r²SCAN+rVV10 predicts that HgSnSe [Cmme] has a L* (CIELAB colour) of 80, a CIELAB a* (+ red, − green) of -2, a b* of -2 and a CIELAB chroma C* of 3.